c-silicon, Se–Sb defect pair (Se_{Si}–Sb_{Si}), charge 0, spin 1/2, about C3v symmetry, nucleus: Si with 4 Si at 2.36 Å, 4.46 Å from the atom with the most spin, mean of 3 alike | r2SCAN on HSE06 geometries (remark: probably depends on the cell's size; the isotropic part lacks core polarization) | ²⁹Si isotropic hf coupling (Axx + Ayy + Azz)/3: -14.3 MHz | ²⁹Si dipolar hyperfine coupling T (A∥ = a_iso + 2T): 0.11 MHz
4H-SiC [P63mc], As on Si's site next to Ti on Si's site, 4H polytype, charge 0, spin 1/2, on the hexagonal site of Si and the quasi-cubic site of Si, about Cs symmetry, nucleus: Si with 4 C at 1.84 to 1.91 Å, 3.0 Å from the atom with the most spin | HSE06 hybrid DFT (remark: the isotropic part lacks core polarization) | ²⁹Si isotropic hf coupling (Axx + Ayy + Azz)/3: -47.3 MHz | ²⁹Si dipolar hyperfine coupling T (A∥ = a_iso + 2T): -1.51 MHz